Computed values

- amorphous Ga-Zn-O with Ga:Zn = 2:1, O atom (bonded to 3 Ga; 3.08 Å from the defect) at interstitial H (charge -1; as H on metal; nearest metals Ga at 1.6 Å, Zn at 1.9 Å, Ga at 3.0 Å, Ga at 3.3 Å and Ga at 3.6 Å): HSE06 on r2SCAN geometries (remark: such values missed their lab check; a learned potential made the glass; usually not the lowest form at this charge; includes a lasting rearrangement of the glass) ¹⁷O quadrupole coupling constant (C_Q) 6.98 MHz
- a-In–Ga–Zn–O with cation ratio In:Ga:Zn = 10:1:1, O atom (bonded to 4 In; 3.54 Å from the defect) at an O vacancy holding two H (charge +2; as one H on metal and a hydroxyl; the missing O was bonded to 2 In and 1 Ga; nearest metals Ga at 1.8 Å, In at 2.0 Å, In at 2.3 Å, In at 3.2 Å and In at 3.5 Å): HSE06 on r2SCAN geometries (remark: such values missed their lab check; a learned potential made the glass) ¹⁷O quadrupole coupling constant (C_Q) 2.36 MHz
- amorphous In-Ga oxide (In:Ga = 2:1), O atom (bonded to 4 In; 2.58 Å from the defect) at an O vacancy (charge 0; the missing O was bonded to 2 In and 1 Ga; nearest metals In at 1.7 Å, Ga at 1.9 Å, In at 2.4 Å, In at 3.4 Å and In at 3.4 Å): HSE06 on r2SCAN geometries (remark: such values missed their lab check; a learned potential made the glass; it may ionize in a larger cell; the sign means little, as η is near 1) ¹⁷O quadrupole coupling constant (C_Q) 2.45 MHz
- amorphous In-Zn oxide (In:Zn = 2:1), O atom (bonded to 3 In and 1 Zn at 1.93 to 2.28 Å), defect-free, quenched sample 5: DFT-r2SCAN (remark: such values missed their lab check; a learned potential made the glass) ¹⁷O quadrupole coupling constant (C_Q) 1.60 MHz, quadrupolar asymmetry 0.82
- a-In–Ga–Zn–O with cation ratio In:Ga:Zn = 3:2:1, O atom (bonded to 3 In and 1 Ga; to 2 In and 1 Ga without the defect; 3.89 Å from the defect) at an O vacancy (charge +2; the missing O was bonded to 3 In and 1 Zn; nearest metals In at 2.3 Å, In at 2.3 Å, Zn at 2.5 Å, In at 2.5 Å and Ga at 3.4 Å): LAK on r2SCAN geometries (remark: such values missed their lab check; a learned potential made the glass; includes a lasting rearrangement of the glass) ¹⁷O quadrupole coupling constant (C_Q) 2.87 MHz